Calculated properties

r2SCAN+rVV10 run on bare monoclinic HfO2(001), F atom (bonded to S; one of 5 alike) of intact adsorbed SF6, coverage 0.95 per nm² (remark: the surface is metastable, as it has a lower form) finished: bond length F-S = 1.56 Å, height above the adsorbate-free surface's top heavy atom = 2.7 Å